Simulation summary

intermetallic HfNbMn2(110) surface [No. 123], 6.5 Å thick film by MVS => electronic density of states near the Fermi level (within about 0.2 eV) 0.642 states/eV per atom, spin polarization ratio near the Fermi energy -23.08 %, largest local spin magnetic moment μ_spin 2.990 μ_B
intermetallic Rh3Ni4, (001) surface slab, approx. thickness: 12 Å, orientation: {100} (parent cubic basis) by DFT-PBEsol (remark: doubtful) => electronic density of states near the Fermi level (within about 0.2 eV) 1.776 states/eV per atom
intermetallic Ti3In(111) surface [No. 221], 11.9 Å thick film by DFT (LDA) => electronic density of states near the Fermi level (within about 0.2 eV) 1.633 states/eV per atom
ScZrRu2 [Fm-3m] by WC => electronic density of states near the Fermi level (within about 0.2 eV) 0.441 states/eV per atom, ⟨v_F⟩ 6.543 10⁵ m/s
La3GeS2(11-20) surface [No. 164], 8.5 Å thick film by DFT-PBEsol => electronic density of states near the Fermi level (within about 0.2 eV) 0.610 states/eV per atom
intermetallic Ir4Ni5(110) surface [No. 139], 11.0 Å thick film by vdW-DF2 => electronic density of states near the Fermi level (within about 0.2 eV) 1.681 states/eV per atom
intermetallic CoNiZn2(110) surface [No. 225], 8.0 Å thick film by DFT-PBEsol => electronic density of states near the Fermi level (within about 0.2 eV) 1.015 states/eV per atom, spin polarization ratio near the Fermi energy -38.03 %, largest local spin magnetic moment μ_spin 1.077 μ_B
Ca4FeO5 (calcium iron oxide) [No. 87], (001) facet, 9.4 Å thick film by DFT (r2SCAN) (remark: doubtful: the run may have ended in a false, metastable or unconverged electronic or spin state) => electronic density of states near the Fermi level (within about 0.2 eV) 0.363 states/eV per atom, spin polarization ratio near the Fermi energy -100 %
SrPtAs (strontium platinum arsenide), (11-20) surface slab, around 11 Å in thickness, indices relative to the ordered structure's axes, outermost Sr exchanged for Ca by MS1 => electronic density of states near the Fermi level (within about 0.2 eV) 0.505 states/eV per atom
CoNi2Al2, (001) film, about 7 Å thick (on the ordered crystal's own axes), with Pt for the outermost Ni by DFT-PBEsol => electronic density of states near the Fermi level (within about 0.2 eV) 0.388 states/eV per atom
intermetallic PtAl3(100) surface [No. 62], 13.7 Å thick film by DFT (r2SCAN) => electronic density of states near the Fermi level (within about 0.2 eV) 0.317 states/eV per atom
Sc3Ru2Al [P4/mmm], (110) surface, 4.6 Å film by hybrid DFT (HSE06) (remark: doubtful) => electronic density of states near the Fermi level (within about 0.2 eV) 0.419 states/eV per atom
intermetallic BaZrIr [No. 129] by r²SCAN+SOC => electronic density of states near the Fermi level (within about 0.2 eV) 0.904 states/eV per atom
Nb4Ru [C2/m], (110) surface, 12.7 Å film by WC => electronic density of states near the Fermi level (within about 0.2 eV) 1.049 states/eV per atom
Cs2HgBr (cesium mercury bromide) [No. 63] by HSE12s => electronic density of states near the Fermi level (within about 0.2 eV) 0.458 states/eV per atom
Sn5Se5S(100) surface [No. 12], 6.1 Å thick film by DFT (r2SCAN) => electronic density of states near the Fermi level (within about 0.2 eV) 0.459 states/eV per atom